Calculated properties

[r²SCAN] C_Si at the Σ3 (112)[1-10] STGB in fluorite-structured CoSi2, on a Si site at a distance of 0.6 Å from the grain boundary plane, 1 solute atom per 1.04 nm² of boundary (remark: not checked against measurements): energy change on moving the solute from a substitutional site in bulk CoSi2 to the segregation site = -0.86 eV
[RPBE] As incorporated on the Si sublattice where Si-terminated CoSi2(111) meets Ta-terminated WC-type TaN(0001) in a coincidence lattice, 0.86 nm² of interface per solute atom, surface cell ratio 7:12, relative rotation 10.9°, residual TaN strain -2.2% / -2.2% (remark: not checked against measurements; an idealized interface, with no sites tried inside the TaN): impurity segregation energy at the most favourable site with respect to a substitutional lattice site in bulk CoSi2 (negative = exothermic) = -0.38 eV
[r²SCAN] S substituting for Co at the coincidence interface of Si-terminated CoSi2(111) with bcc Ta(110), substituting on the most open Co site, one solute atom per 1.22 nm², matched at 5:8 surface cells, rotated by 24.7°, Ta strained by 0.5% and -1.5% (remark: not checked against measurements; an idealized interface, with no sites tried inside the Ta; the solute relaxes over 1 Å off that site): energy change on moving the solute from a substitutional site in bulk CoSi2 to the segregation site = -0.29 eV
[r2SCAN+rVV10] Cl substituting for Co at the coincidence interface of Si-terminated CoSi2(111) with two sheets of graphene, solute coverage of one atom per 1.10 nm², surface unit cells matched 3:7, relative rotation 10.9°, 0.1% and 0.1% strain on graphene (remark: not checked against measurements; an idealized interface, with no sites tried inside the graphene; the solute relaxes over 1 Å off that site): impurity segregation energy at the most favourable site with respect to a substitutional lattice site in bulk CoSi2 (negative = exothermic) = -3.10 eV
[r²SCAN] boron substituted for silicon at the coincidence interface between silicon-terminated CoSi2(111) and beta-Si3N4(0001), solute on the most open Si site, one per 0.49 nm², 4:1 cell match, 0° rotation, Si3N4 strain -1.2% and -1.2% (remark: not checked against measurements; an idealized interface, with no sites tried inside the Si3N4): energy change on moving the solute from a substitutional site in bulk CoSi2 to the segregation site = -0.16 eV
[r²SCAN] Cl substituting for Co at the coincidence interface of Si-terminated CoSi2(111) with Si-terminated 3C-SiC(111), 1.10 nm² of interface per solute atom, surface cell ratio 9:13, relative rotation 13.9°, residual SiC strain 1.5% / 1.5% (remark: not checked against measurements; an idealized interface, with no sites tried inside the SiC; a lower, rearranged form isn't counted): impurity segregation energy at the most favourable site with respect to a substitutional lattice site in bulk CoSi2 (negative = exothermic) = -0.83 eV
[r²SCAN] substitutional P on the Si site at the Si-terminated CoSi2(111)/Ru(0001) coincidence interface, Si-site substitution 1.0 Å from the interfacial plane, one impurity atom per 0.86 nm², supercell of 7:13 surface unit cells, 5.2° in-plane rotation, 2% and 2% strain applied to Ru (remark: not checked against measurements; an idealized interface, with no sites tried inside the Ru): energy change on moving the solute from a substitutional site in bulk CoSi2 to the segregation site = -0.23 eV
[PBEsol] S substituting for Co at the coincidence interface of Si-terminated CoSi2(111) with Ti(0001), one solute atom per 0.86 nm², matched at 7:12 surface cells, rotated by 10.9°, Ti strained by -2.2% and -2.2% (remark: not checked against measurements; an idealized interface, with no sites tried inside the Ti; the partner has distorted; a lower, rearranged form isn't counted; the interface was relaxed in a higher electronic state): impurity segregation energy at the most favourable site with respect to a substitutional lattice site in bulk CoSi2 (negative = exothermic) = -0.22 eV